AgGaTe2 [I-42d] was studied in GW (G0W0@r2SCAN), where its calculated least direct gap equals 1.41 eV, its quasiparticle weight at valence top equals 0.76, its quasiparticle weight at conduction bottom equals 0.78, its calculated band gap with spin-orbit coupling equals 1.24 eV and its calculated least direct gap with spin-orbit coupling equals 1.24 eV. When it is measured, the band gap is 1.35 eV (chalcopyrite) and the band gap is 1.32 eV (chalcopyrite, 298 K, direct).
Within HSE06, tetragonal Al2SbP [P-4m2] is found to have a calculated least direct gap of 1.23 eV, a calculated band gap with spin-orbit coupling of 1.05 eV and a calculated least direct gap with spin-orbit coupling of 1.05 eV.
Within HSE06, Li2UPuN4 [I-4m2] is found to have a calculated least direct gap of 2.30 eV.
BaCaTe2 [C2/m] was studied in r2SCAN+rVV10, where its calculated least direct gap equals 2.22 eV and its calculated band gap with spin-orbit coupling equals 1.55 eV.
tetragonal Cd4CoPo5 [I-4] was studied in r2SCAN+rVV10, where its calculated least direct gap equals 0.47 eV and its calculated band gap with spin-orbit coupling equals 0.00 eV.
Within HSE06, monoclinic vanadium oxytrifluoride (VOF3) [P21/c] is found to have a calculated least direct gap of 4.55 eV and a calculated band gap with spin-orbit coupling of 4.47 eV.
Within r2SCAN, monoclinic ScCuNaCl5 [C2/c] is found to have a calculated least direct gap of 1.69 eV.
orthorhombic RuNd3O7 [Amm2] was studied in HSE06 (remark: 4f levels left out), where its calculated least direct gap equals 2.62 eV.
Within GW (G0W0@r2SCAN), magnesium metasilicate perovskite is found to have a calculated least direct gap of 9.62 eV, a quasiparticle weight at valence top of 0.82 and a quasiparticle weight at conduction bottom of 0.86. In the lab, MgSiO3 (enstatite, Pbca) shows a band gap of 8.8 eV (300 K, normal-incidence specular reflectance).
Within r2SCAN, tetragonal PaSrO2N [I4/mcm] is found to have a calculated least direct gap of 2.14 eV and a calculated band gap with spin-orbit coupling of 1.82 eV.
Within HSE06, trigonal AgLi4Cl5 [P3m1] is found to have a calculated least direct gap of 3.66 eV and a calculated band gap with spin-orbit coupling of 3.62 eV.
Within r2SCAN+rVV10, tetragonal Tl2NaRbBr8 [I-4] is found to have a calculated least direct gap of 1.84 eV and a calculated band gap with spin-orbit coupling of 1.77 eV.
Within r2SCAN+rVV10, triclinic Sn2HgBaCl8 [P-1] is found to have a calculated least direct gap of 3.15 eV and a calculated band gap with spin-orbit coupling of 3.03 eV.
trigonal Bi4As2S3 [P-3m1] was studied in HSE06, where its calculated least direct gap equals 1.09 eV, its calculated band gap with spin-orbit coupling equals 0.08 eV and its calculated least direct gap with spin-orbit coupling equals 0.28 eV.
Within HSE06, cubic AgRa2IO6 [Fm-3m] is found to have a calculated least direct gap of 1.82 eV, a calculated band gap with spin-orbit coupling of 1.80 eV and a calculated least direct gap with spin-orbit coupling of 1.80 eV.
Within HSE06, B1 lanthanum phosphide is found to have a calculated least direct gap of 0.49 eV, a calculated band gap with spin-orbit coupling of 0.07 eV and a calculated least direct gap with spin-orbit coupling of 0.38 eV.